Crystal  Space group  Case  Theory  Result
4H-silicon carbide  -  Y atom occupying a Si lattice site (Y_Si), 4H, Si(k) site, q = 0, S = 1/2, approx. Cs symmetry  HSE06 hybrid DFT  spin population summed over all C atoms 0.89 electrons; spin population summed over all Si atoms 0.03 electrons; spin population summed over all Y atoms 0.09 electrons
α-quartz silica  -  C atom occupying an O lattice site next to a Ga atom occupying a Si lattice site (C_O–Ga_Si), charge state 0, total spin 1/2, approximate point group C1  HSE06 hybrid DFT  spin population summed over all C atoms 0.76 electrons; spin population summed over all Ga atoms 0.01 electrons; spin population summed over all O atoms 0.19 electrons; spin population summed over all Si atoms 0.04 electrons
diamond cubic silicon  -  Ge at a substitutional site next to the C interstitial (Ge_Si–Cᵢ), charge state -1, total spin 1/2, point group approx. Cs  DD-PBE0 on HSE06 geometries  spin population summed over all C atoms 0.01 electrons; spin population summed over all Ge atoms 0.00 electrons; spin population summed over all Si atoms 0.98 electrons
C  Fd-3m  N on C's site next to interstitial H, charge +1, spin 1/2, about C3v symmetry  r2SCAN on HSE06 geometries  spin population summed over all C atoms 0.65 electrons; spin population summed over all H atoms 0.13 electrons; spin population summed over all N atoms 0.22 electrons
beta-silicon nitride  -  C atom occupying a Si lattice site (C_Si), charge state +1, total spin 1/2, point group approx. Cs  r2SCAN on HSE06 geometries  spin population summed over all C atoms 0.00 electrons; spin population summed over all N atoms 0.99 electrons; spin population summed over all Si atoms 0.01 electrons